Computed values

formula  space group  system  theory  remark  result
tetragonal TiSrO₃  -  substitutional Os on the Ti site (Os_Ti), charge -1, spin 1/2, about C4h symmetry, nucleus: O with 1 Ti at 1.85 Å, 1 Os at 2.02 Å and 4 Sr at 2.77 to 2.80 Å, 2.02 Å from the atom with the most spin, mean of 2 alike  r²SCAN on HSE06 geometries  some of the distortion may be the host's own; in a test radical the isotropic part was over 25% off the all-electron value  a_iso(¹⁷O) -1.53 MHz; ¹⁷O anisotropic HFCC A_aniso (A∥ = A_iso + 2A_aniso) 0.94 MHz
clean m-HfO₂(1̄11)  -  N atom (in C4H12NSi; bonded to 2 C and Si, and to Hf of the surface) of the adsorbed product of the step SiH2(NEt2)2 → SiH2(NEt2)* + NEt2*, coverage 0.76 per nm²  r²SCAN+rVV10  the product may have lower forms  N–C bond length 1.49 angstrom; N–Si bond length 1.78 angstrom; N–Hf bond length to the surface 2.52 angstrom; height above the topmost non-hydrogen atom of the adsorbate-free surface 1.6 angstrom
Ir(111)-supported Ni2 cluster  -  lowest form found, unreacted with the surface  r²SCAN+rVV10  this method missed its lab check  energy gain per atom on clustering of isolated adatoms (positive if clustering is favourable) 0.07 eV; E_detach (one atom to an isolated adatom) 0.14 eV; formation energy per atom relative to the bulk metal 0.71 eV; per-atom atomization energy of the supported cluster, to free atoms and the bare surface 4.13 eV
ZrN  Fm-3m  Y migration by the vacancy mechanism, on Zr's site, paired with a vacancy of Zr  PBEsol on r²SCAN geometries  not checked against measurements  Eb(solute–vacancy), with Eb > 0 for attraction 0.03 eV
O₂ on alpha-cristobalite SiO₂(101) bearing 4.9 surface Si-H bonds per nm²  -  coverage 0.61 per nm², reacted: O2H (with H from the surface, on Si)  rev-vdW-DF2//r²SCAN+rVV10  not checked against measurements; other products may be lower  energy change on reactive adsorption of the gas-phase molecule (negative if exothermic) -2.30 eV
reaction Ni(CH2CHCH2)(Cp)* → Ni(CH2CHCH2)* + (Cp)* on Al-terminated NiAl(100)  -  -  harmonic transition-state theory on optB88-vdW//rev-vdW-DF2  the same calculation in rev-vdW-DF2 missed its lab check on barriers  log10 k_fwd (s⁻¹) at 200 °C 10.5; log10 k_fwd (s⁻¹) at 300 °C 10.9; log10 k_fwd (s⁻¹) at 400 °C 11.2; log10 of the reverse reaction rate per site in s⁻¹ at unit coverages and 300 °C 1.0; log10 of the reaction probability per gas-surface collision at 300 °C 0.0
initially clean Cu(111) surface with Cl at a coverage of 9.1 × 10¹⁴ cm⁻²  -  recoil ejection of Cl from the surface, kick along the outward normal to the Cl atom, which has 3 Cl-Cu bonds to the surface and is outermost, 0.66 nm² cell at 0 K, one trajectory after a recoil of 3.021 eV  r²SCAN molecular dynamics  -  maximum restoring force on the Cl atom 1.72 eV/Å; upward displacement of the Cl atom at maximum force 0.65 angstrom; polar ejection angle θ as the Cl clears the surface 7 degrees; E_kin,∥(Cl) on clearing the surface 0.01 eV; substrate kinetic energy as the chlorine atom escapes from the surface 0.18 eV; largest substrate-atom displacement u_max at the instant the emitted Cl gets clear 0.35 angstrom
HfB2  P6/mmm  AlB2-type structure, in tension along [2-1-10], other stresses relaxed  r2SCAN  past the first instability in r2SCAN  energy relative to the unstrained structure at 27.5% tensile strain 741.8 meV per atom; energy relative to the unstrained structure at 30% tensile strain 832.1 meV per atom; energy relative to the unstrained structure at 32.5% tensile strain 920.3 meV per atom